compound	symmetry	system	theory	remark	result
Ge$_2$Si(100)	P2$_1$, monoclinic	H-terminated 11.7 Å slab	TPSS	-	ionization potential 4.96 eV
tin ditelluride(0001)	P$\bar{3}$m1, trigonal	film thickness 11.4 Å	MS-PBEl	-	density of states within about 0.2 eV of the Fermi level 0.328 states/eV per atom
BiAuPd$_4$Mg$_2$(11$\bar{2}$0)	R$\bar{3}$m, rhombohedral	film thickness 4.5 Å	PBEsol	-	density of states within about 0.2 eV of the Fermi level 0.522 states/eV per atom
CdPb$_2$Te$_3$	Immm, orthorhombic	-	PBEsol	-	formation energy -0.32 eV per atom
Pt$_6$ScMg	P4/mmm, tetragonal	-	PBEsol	-	density of states within about 0.4 eV of the Fermi level 0.700 states/eV per atom
CrYLaN$_4$	P2$_1$/m, monoclinic	-	r²SCAN	-	formation energy -1.33 eV per atom
Al$_3$Cu$_3$Ir$_2$	P3m1, trigonal	-	PBEsol	-	volume 14.2 Å³ per atom
BaCa3Sr2Fe2O12	P-4	-	MS-PBEl	doubtful	density of states within about 0.4 eV of the Fermi level 0.180 states/eV per atom; spin polarisation near the Fermi level -92.42 %
FeRuLa$_2$Si$_4$(010)	Amm2, orthorhombic	film thickness 8.4 Å	r²SCAN	doubtful	surface energy 1.52 J/m²
SnNi$_8$La$_3$	Cm, monoclinic	neutral tin on the nickel site (site 3 of 4), 36 atoms per supercell	PBEsol	-	density of states within about 0.4 eV of the Fermi level 0.710 states/eV per atom
Al$_2$CuPd$_2$Y$_3$Mg	Amm2, orthorhombic	neutral magnesium on the aluminum site, 36-atom supercell, elemental reference states	r2SCAN+SOC	doubtful: it includes the strain energy of another functional's geometry	formation energy 0.74 eV
RuNbO4	P-421m	(001) surface, 11.5 Å film	r2SCAN+D3(BJ)-ATM	-	surface energy 2.15 J/m²
Al$_2$Zn$_2$Gd	Fmmm, orthorhombic	-	PBEsol	-	net magnetic moment 1.41 μB per atom
AsP$_5$	-	neutral phosphorus-site vacancy (site 4 of 5) in a sheet, 30 atoms per supercell	HSE06	doubtful	electron affinity 4.47 eV
Zn$_2$Cd$_3$Mg$_3$O$_8$	Amm2, orthorhombic	neutral magnesium on the cadmium site (site 1 of 2), 32 atoms per supercell	PBEsol	-	mean outward shift of the defect site's first shell of neighbours -0.111 Å; largest shift of a host atom 0.141 Å
CaNbIr2Zn	F222	-	r²SCAN	-	lattice constant a 5.830 Å; lattice constant b 5.828 Å; lattice constant c 11.22 Å; density 10.15 g/cm³; mean distance to the nearest neighbour 2.674 Å; mean distance from Zn to its 4 nearest neighbours 2.575 Å
PbTl$_2$NiO$_6$	C2, monoclinic	-	PBEsol+DMFT	-	largest lasting moment of a d shell in the paramagnet 1.694 μB; largest instantaneous moment of a d shell 1.803 μB
Pt$_4$V(110)	I4/m, tetragonal	film thickness 4.3 Å	HSE06	-	work function 5.48 eV
β-trilithium tantalate	-	phosphorus dopant on an oxygen site (site 4 of 4), 1 of 16 replaced	LDA	-	net spin moment of the cell 0.958 μB; largest spin moment on one atom 0.556 μB
SnAg$_3$	Pm$\bar{3}$m, cubic	lithium dopant on a silver site, 1 of 24 replaced	PBEsol	-	substitution energy -0.79 eV
Mg2Zr2Zn	I4/mmm	(101) surface, 9.3 Å film	r2SCAN+D3(BJ)	-	work function 3.37 eV
potassium difluorophosphate	Pnma, orthorhombic	germanium dopant on a phosphorus site, 1 of 4 replaced	PBEsol+D3(BJ)	doubtful: it includes the strain energy of another functional's geometry	substitution energy 4.72 eV
VTiNb$_2$O$_8$	Cmmm, orthorhombic	-	CHGNet 0.3.0 (machine-learned potential)	-	lowest optical phonon at the zone centre (negative if imaginary) -63.21 cm⁻¹
BaAu2Sn	R-3m	Cd substituting for Au, 1 in 16	r2SCAN+SOC	-	density of states within about 0.4 eV of the Fermi level 0.420 states/eV per atom
ScRbS$_2$(11$\bar{2}$0)	R$\bar{3}$m, rhombohedral	film thickness 5.7 Å	PBEsol	-	computed smallest direct gap 1.456 eV
W$_4$NbCN$_4$	P3m1, trigonal	arsenic dopant on a nitrogen site (site 2 of 4), 1 of 16 replaced	r²SCAN	-	substitution energy 2.75 eV
SnGaPt$_4$(101)	P4/mmm, tetragonal	film thickness 6.8 Å	PBEsol	-	surface energy 0.94 J/m²
Ca2Ni3GaSi4	C222	Ag substituting for Ni (4-fold site), 1 in 9	r²SCAN	-	lattice constant a 5.648 Å; lattice constant b 5.654 Å; lattice constant c 9.920 Å; mean distance from the doped site to its 4 nearest neighbours 2.640 Å; change in volume per atom 2.123 %
VLi$_3$OF$_5$	P1, triclinic	-	MS-B86bl	-	computed widest gap near the Fermi level 2.575 eV; computed gap between filled and empty levels 2.017 eV
PtCaSi(010)	Pnma, orthorhombic	film thickness 8.7 Å	HSE12	doubtful: it includes the strain energy of another functional's geometry	surface energy 1.06 J/m²
ordered Al$_{0.5}$In$_{0.5}$Se	Cm, monoclinic	-	HSE06+D3(BJ)	doubtful: it includes the strain energy of another functional's geometry	energy of mixing from InSe and AlSe in the R3m structure -15.25 meV/atom
Hf4Cr3C2N5	R3m	-	r²SCAN	-	density of states within about 0.4 eV of the Fermi level 0.318 states/eV per atom; spin polarisation near the Fermi level 14.04 %; largest spin moment on one atom 2.403 μB